Computed values

formula & symmetry & system & functional & remark & result \\
\hline
monoclinic ZrO2 & - & pair made of a vacant O site and interstitial H (Va_O–H_i), charge -2, spin 1/2, on the O site with 4 Zr at a mean 2.21 Å, about C1 symmetry, nucleus: O with 4 Zr at 2.13 to 2.29 Å, 2.29 Å from the atom with the most spin & r2SCAN on HSE06 geometries & in a test radical the isotropic part was over 25% off the all-electron value & Fermi contact hyperfine coupling a_iso of ¹⁷O -6.83 MHz; electron–nuclear dipolar coupling constant T for ¹⁷O (A∥ = A_iso + 2T) -3.07 MHz \\
monoclinic HfO2 & - & W-on-Hf substitution (W_Hf), charge -1, spin 3/2, about C1 symmetry, nucleus: O with 3 Hf at 2.07 to 2.13 Å and 1 W at 2.72 Å, 2.72 Å from the atom with the most spin & r2SCAN on HSE06 geometries & in a test radical the isotropic part was over 25% off the all-electron value & Fermi contact hyperfine coupling a_iso of ¹⁷O -15.2 MHz; electron–nuclear dipolar coupling constant T for ¹⁷O (A∥ = A_iso + 2T) -1.89 MHz \\
β-Ga2O3 & C2/m & Cr on Ga's site, charge +2, spin 1/2, on the Ga site with 4 O at a mean 1.84 Å, about Cs symmetry, nucleus: O with 1 Cr at 1.69 Å and 1 Ga at 2.14 Å, 1.69 Å from the atom with the most spin & PBEsol on HSE06 geometries & - & Fermi contact hyperfine coupling a_iso of ¹⁷O 0.46 MHz; electron–nuclear dipolar coupling constant T for ¹⁷O (A∥ = A_iso + 2T) -7.26 MHz; Voronoi spin population of the atom 0.007 electrons \\
quartz (SiO2) & P3_221, No. 154 & pair made of a C-on-O substitution and interstitial F (C_O–F_i), charge 0, spin 1/2, about C1 symmetry, nucleus: O with 2 Si at 1.61 Å, 2.86 Å from the atom with the most spin & PBEsol on HSE06 geometries & - & Fermi contact hyperfine coupling a_iso of ¹⁷O -2.79 MHz; electron–nuclear dipolar coupling constant T for ¹⁷O (A∥ = A_iso + 2T) -3.71 MHz; ¹⁷O quadrupolar coupling constant CQ -4.77 MHz; Voronoi spin population of the atom 0.022 electrons \\
rutile TiO2 & - & Cu-on-Ti substitution (Cu_Ti), charge 0, spin 3/2, about C1 symmetry, nucleus: O with 3 Ti at 1.91 to 2.00 Å, 3.54 Å from the atom with the most spin, mean of 2 alike & r2SCAN on HSE06 geometries & a lower, rearranged state exists; in a test radical the isotropic part was over 25% off the all-electron value & Fermi contact hyperfine coupling a_iso of ¹⁷O -2.53 MHz; electron–nuclear dipolar coupling constant T for ¹⁷O (A∥ = A_iso + 2T) -2.05 MHz \\
corundum (Al2O3) & - & Sb-on-Al substitution (Sb_Al), charge -1, spin 1/2, about C3 symmetry, nucleus: O with 4 Al at 1.88 to 2.00 Å, 2.93 Å from the atom with the most spin, mean of 3 alike & r2SCAN on HSE06 geometries & in a test radical the isotropic part was over 25% off the all-electron value & Fermi contact hyperfine coupling a_iso of ¹⁷O -45.3 MHz; electron–nuclear dipolar coupling constant T for ¹⁷O (A∥ = A_iso + 2T) -5.22 MHz \\
ordered Hf0.5Zr0.5O2 & Pc, No. 7 & pair made of a vacant O site and a vacant O site (Va_O–Va_O), polar orthorhombic phase, Hf and Zr in alternate (001) planes, charge +1, spin 1/2, on the O site with 1 Hf and 2 Zr at a mean 2.11 Å and the O site with 2 Hf and 2 Zr at a mean 2.19 Å, about C1 symmetry, nucleus: O with 2 Zr at 2.11 to 2.24 Å and 2 Hf at 2.20 to 2.24 Å, 4.54 Å from the atom with the most spin & r2SCAN on HSE06 geometries & in a test radical the isotropic part was over 25% off the all-electron value & Fermi contact hyperfine coupling a_iso of ¹⁷O -10.6 MHz; electron–nuclear dipolar coupling constant T for ¹⁷O (A∥ = A_iso + 2T) -4.00 MHz \\
bixbyite In2O3 & Ia-3, No. 206 & S-on-O substitution (S_O), charge +3, spin 1/2, about C1 symmetry, nucleus: O with 1 S at 1.59 Å and 2 In at 2.42 to 2.44 Å, 1.59 Å from the atom with the most spin & r2SCAN on HSE06 geometries & this charge is never the stable one; in a test radical the isotropic part was over 25% off the all-electron value & Fermi contact hyperfine coupling a_iso of ¹⁷O -28.0 MHz; electron–nuclear dipolar coupling constant T for ¹⁷O (A∥ = A_iso + 2T) -35.7 MHz \\
InGaZnO4 & P2/m, No. 10 & pair made of Ga on the Zn site and a vacant Zn site (Ga_Zn–Va_Zn), Ga and Zn ordered in rows, charge 0, spin 1/2, about Cs symmetry, nucleus: O with 1 Zn at 2.02 Å and 3 In at 2.15 to 2.19 Å, 2.71 Å from the atom with the most spin & HSE & this charge is never the stable one & Fermi contact hyperfine coupling a_iso of ¹⁷O -3.84 MHz; electron–nuclear dipolar coupling constant T for ¹⁷O (A∥ = A_iso + 2T) -10.7 MHz; Voronoi spin population of the atom 0.057 electrons; site-projected net spin of s character (PAW sphere) 0.001 electrons; net p-electron spin within the atom's projector augmented-wave sphere 0.054 electrons \\
B4 ZnO & - & pair made of a N-on-O substitution and a N-on-O substitution (N_O–N_O), charge -1, spin 1/2, about Cs symmetry, nucleus: O with 4 Zn at 1.96 to 2.02 Å, 3.22 Å from the atom with the most spin, mean of 2 alike & r2SCAN on HSE06 geometries & in a test radical the isotropic part was over 25% off the all-electron value & Fermi contact hyperfine coupling a_iso of ¹⁷O -6.43 MHz; electron–nuclear dipolar coupling constant T for ¹⁷O (A∥ = A_iso + 2T) -3.32 MHz \\